Calculated properties

crystal  space group  system  method  remark  result  experimental value
HfZrCrMo3  No. 160  -  PET-OMat-S (machine-learned potential)  -  Hill-averaged shear modulus G_H 57.95 GPa; Hill-averaged Young's modulus 157.6 GPa; max. Γ phonon freq. (computed cell) 330.0 cm-1; excess enthalpy over a mechanical mixture of F-43m HfZrCr4 and F-43m HfZrMo4 15.76 meV atom⁻¹; isotropic Poisson ratio (VRH) 0.359; speed of sound (longitudinal, polycrystalline) 5.223 km/s  -
Y3Cu2Ag  No. 123  fixed Y3Au2Ag cell  r2SCAN meta-GGA  -  electrical resistivity at 300 K 29.5 μΩ·cm  -
NbTi3CN3  P3m1  -  r2SCAN meta-GGA  -  ΔH_f -1.24 eV atom⁻¹  -
TiNbFe  No. 74  -  HSE06 hybrid DFT  -  volume 15.1 Å³/atom  -
Cu4Ag4Ge  No. 139  -  optB88-vdW  doubtful  density of electronic states g(E) within roughly 0.2 eV on either side of the Fermi level 0.252 states/eV per atom  -
CaCu2Se2  P-3m1  -  HSE06 hybrid DFT  -  volume 19.9 Å³/atom  -
CdCN2 (cadmium cyanamide)  No. 166  uniaxially strained by +0.75% along [11-20]  HISS  -  computed energy band gap 4.24 eV  -
ZrIrLiAl  No. 216  fixed ZrIrCuAl cell  HSE06 hybrid DFT  -  density of electronic states g(E) within roughly 0.2 eV on either side of the Fermi level 0.824 states/eV per atom; Fermi-surface average of v_F 2.874 10⁵ m/s  -
Al2Te3Se2  Cm  -  DFT (PBEsol)  -  max. Γ phonon freq. (computed cell) 358.1 cm-1; excess enthalpy over a mechanical mixture of I4/m Al2Se5 and I4/m Al2Te5 60.67 meV atom⁻¹  -
WP2 (tungsten diphosphide)  No. 12  ε_biax = -1.5% in the (100) plane  DFT-LDA  -  density of electronic states g(E) within roughly 0.2 eV on either side of the Fermi level 0.297 states/eV per atom  -
Hf3GeO8  No. 121  -  CHGNet 0.3.0 (machine-learned potential)  -  volume 11.0 Å³/atom  -
BaSrAu4O4  No. 119  -  HSE06 hybrid DFT  -  computed energy band gap 2.51 eV  -
Sr6Sb2AsBr3  No. 12  -  DFT (PBEsol)  -  hole effective mass (harmonic mean over directions) 0.473 m_0; Hill-averaged shear modulus G_H 15.02 GPa; Hill-averaged Young's modulus 37.74 GPa; max. Γ phonon freq. (computed cell) 155.9 cm-1; excess enthalpy over a mechanical mixture of R-3m Sr2SbBr and R-3m Sr2AsBr 3.241 meV atom⁻¹; isotropic Poisson ratio (VRH) 0.257  -
KHg2AlS4  No. 23  at 0.5 GPa  SevenNet-l3i5 (machine-learned potential)  -  volume 27.0 Å³/atom  -
MgCdPd3Si  No. 160  uniaxially strained by -0.8% along [1-100]  r2SCAN meta-GGA  -  volume 16.1 Å³/atom  -
K2Li2TeSe  No. 26  -  CAM-B3LYP  doubtful: it includes the strain energy of another functional's geometry  excess enthalpy over a mechanical mixture of Pnma KLiTe and Pnma KLiSe 15.56 meV atom⁻¹  -
ZrRh2  No. 227  fixed ZrCo2 cell  DFT (PBEsol)  -  computed energy band gap 0.00 eV  -
Ti3Zn2Cd  No. 65  -  BLYP  -  net spin moment 0.20 Bohr magnetons per atom  -
CuAu-ordered copper indium sulfide  No. 115  -  r2SCAN meta-GGA  -  hole effective mass (harmonic mean over directions) 0.235 m_0  CuInS2 (roquesite, I-42d): hole mass = 1.3 m_e (Hall effect)
Ba4MgTe5  No. 166  -  PET-OMAD-S+D3(BJ) (machine-learned potential)  -  lowest zone-centre optic mode frequency (negative when imaginary) 36.63 cm-1  -
Al4AsP3  No. 25  -  HSE06 hybrid DFT  doubtful  hole effective mass (harmonic mean over directions) 0.359 m_0  -
NaAgCdGeSe4  No. 82  -  DD-RSH-CAM  -  computed energy band gap 2.34 eV  -
YAlB  No. 63  -  r2SCAN+D3(BJ)  -  ΔH_f -0.31 eV atom⁻¹  -
CdV2O4  No. 227  -  r2SCAN meta-GGA  not the ground state; doubtful: the run may have ended in a false, metastable or unconverged electronic or spin state; without LO-TO splitting  top zone-centre optical mode 678 cm-1  -